{"compound": "wurtzite GaAs", "system": "(10-10) facet, 10.6-Å-thick slab", "method": "RPBE", "conduction band minimum below the vacuum level [eV]": 3.7, "measured": "GaAs (cubic, F-43m): electron affinity 4.07 eV"}
{"compound": "trigonal In2GaSbAs2", "space_group": "P3m1", "system": "Ga-site Si (next to 3 As and 1 Sb), 1/6 substitution", "method": "PW91", "remark": "doubtful", "total magnetic moment per cell [μB]": 0.455, "maximum spin magnetic moment on a single atom [μB]": 0.065}
{"compound": "cubic BaSr3F8", "space_group": "Pm-3m", "method": "PBEsol", "density [g/cc]": 4.554, "mean NN distance [angstrom]": 2.524, "a-axis length [angstrom]": 5.861, "Ba–neighbour distance averaged over the 8 closest atoms [angstrom]": 2.606, "Sr–neighbour distance averaged over the 8 closest atoms [angstrom]": 2.516}
{"compound": "InN", "system": "(110) slab, t ≈ 8 Å, outermost In atoms replaced with Ga", "method": "PBE+D3(BJ)", "density of states within about 0.2 eV of the Fermi energy [states/eV per atom]": 0.287}
{"compound": "orthorhombic WTi2VO8", "space_group": "C222", "method": "PBEsol", "density of states within about 0.4 eV of the Fermi energy [states/eV per atom]": 0.481, "spin polarization near the Fermi level [%]": 40.16, "maximum spin magnetic moment on a single atom [μB]": 1.652}
{"compound": "bcc Fe", "space_group": "Im-3m", "system": "(110) facet, 8.0-Å-thick slab", "method": "PW91", "γ_surf [J m-2]": 2.5, "measured": "Fe (Im-3m): mean surface energy 2 J/m² (rounded value)"}
{"compound": "B1 PbTe", "method": "LDA", "remark": "doubtful: it includes the strain energy of another functional's geometry", "heat of formation [eV/atom]": -0.3, "measured": "formation enthalpy -70.2 kJ/mol (NaCl type (B1), 298 K)"}
{"compound": "hexagonal CaLiAs", "space_group": "P-62m", "system": "(10-10) facet, 6.2-Å-thick slab", "method": "r²SCAN", "VBM depth below vacuum [eV]": 3.2}
{"compound": "NiCuSb2", "space_group": "P-3m1", "system": "Al substituting for Ni, 25% Al", "method": "LDA", "density of states within about 0.4 eV of the Fermi energy [states/eV per atom]": 0.404}
{"compound": "3R-MoS2", "space_group": "R3m", "system": "sheet, 2 layers", "method": "LDA", "remark": "doubtful", "conduction band minimum below the vacuum level [eV]": 4.5, "measured": "MoS2 (P63/mmc): electron affinity 4 eV"}
{"compound": "rhombohedral CsNbF6", "space_group": "R-3", "system": "(11-20) facet, 4.0-Å-thick slab", "method": "rSCAN", "conduction band minimum below the vacuum level [eV]": 3.7}
{"compound": "hexagonal FeCo2", "space_group": "P-6m2", "system": "(11-20) facet, 4.9-Å-thick slab", "method": "PBEsol", "net magnetic moment μ [Bohr magnetons per atom]": 2.1}
{"compound": "In2GaAlSe6", "space_group": "R3", "method": "MS2", "remark": "doubtful: the gap is so narrow that the bands may be crossed or inverted", "calculated bandgap [eV]": 0.1}
{"compound": "ScTaO4", "space_group": "Cmmm", "system": "W substituting for Ta, under -3% of biaxial strain in the (100) plane ({110} on the underlying tetragonal axes), 1 in 4", "method": "PBE", "remark": "doubtful", "total magnetic moment per cell [μB]": 1, "maximum spin magnetic moment on a single atom [μB]": 0.320}
{"compound": "InGa3Sb4", "space_group": "R3m", "system": "Sn substituting for Ga (site 2 of 3), 1 in 12", "method": "r²SCAN", "remark": "doubtful", "energy of substitution [eV]": 0.8}
{"compound": "cubic BN", "space_group": "F-43m", "system": "B-site Al, 1/27 substitution", "method": "PBE", "calculated widest DOS gap near the Fermi level EF [eV]": 4.274, "calculated energy separation between the highest filled and lowest empty states [eV]": 4.274, "measured": "undoped BN (zincblende, F-43m): band gap 6.2 eV (298 K)"}